Computed values

polar orthorhombic (Pca21) Hf0.5Zr0.5O2 with N on 3.12% of the anion sites and compensating vacancies on 1.56% of the O sites, film orientation (111), 0% biaxial strain, Hf16Zr16O61N2 simulation cell, one quasi-random structure; r²SCAN+rVV10; mean Born effective charge of Hf: 5.21 e; mean Born effective charge of Zr: 5.28 e; mean Born effective charge of O: -2.65 e; mean Born effective charge of N: -3.11 e